Computed values

Crystal & Symmetry & System & Method & Remark & Result \\
\hline
amorphous Si$_{2}$N$_{2}$O with surface densities of 1.7 NH$_{2}$, 3.4 OH and 3.4 NH per nm² & - & C atom (in C2HF3O2; bonded to 2 O and C, and to N of the surface) of reacted CF3COOH (inserted into a surface Si-N bond), surface concentration Γ = 0.85 nm⁻² & PBEsol ΔSCF on r2SCAN+rVV10 geometries & not checked against measurements; one small patch, and a learned potential made the glass; the surface is metastable, as it has a lower form; other products may be lower & C 1s core-electron binding energy shift (ΔCEBE) relative to C bound to 2 O and C in an isolated CF$_{3}$COOH molecule -1.61 eV \\
SiO$_{2}$ on the polar planes of SiC (4H polytype) & - & C atom (bonded to 4 Si at 1.75 to 1.88 Å; 2.5 Å from the defect's centre; 1.6 Å into the 4H-SiC from the interface at the Si face (0001) of 4H-SiC) at a C dangling bond (backed by three Si, a C adatom over a second-layer C) with N in place of the C (charge 0; 0.3 Å into the amorphous SiO2 from the interface at the Si face (0001) of 4H-SiC) in a stack & HSE06 ΔSCF & atoms' shifts narrowly missed their lab check; one small model of the interface; atoms move off their sites & E$_{B}$(C 1s) − ⟨E$_{B}$⟩(C 1s inside defect-free 4H-SiC) -0.25 eV \\
β-Si3N4(0001) with 6.0 OH and 6.0 NH per nm² & - & C atom (bonded to 3 H and Al; one of 2 alike) of intact adsorbed AlMe2Cl, coverage 0.67 per nm² & HSE06 ΔSCF on r2SCAN+rVV10 geometries & not checked against measurements; the surface is metastable, as it has a lower form; a bond of the surface opens & shift in C 1s binding energy from that of C bonded to 3 H and Al in gas-phase dimethylaluminum chloride (DMAC) -1.99 eV \\
monoclinic ZrO2 & P21/c & C on O's site next to Ti on Zr's site, charge +2, on the O site with 3 Zr at 2.05 to 2.16 Å, atom: C with 2 O at 1.47 to 1.49 Å, 1 Ti at 1.98 Å and 2 Zr at 2.43 to 2.79 Å, part of the defect & r2SCAN ΔSCF & such values missed their lab check; less sure, as charge may have moved towards the hole & C 1s core-level binding energy shift relative to interstitial C in charge state +4 -6.34 eV; final-state component of the C 1s CLS (vs. C_i with q = +4) -1.05 eV \\